Calculated properties

N dangling bond (backed by two Si) with added H near the interface of SiO2 on Si3N4 (model 2), 1.2 angstroms inside the Si3N4 (amorphous) from interface 2 by TASK (remark: one site in one model; one charge is only metastable; a lower structure may be missing; the same calculation in HSE06 missed its lab check) → transition level above valence band of amorphous Si3N4 (+2/0) -1.39 eV, transition level above valence band of amorphous Si3N4 (+1/0) -2.69 eV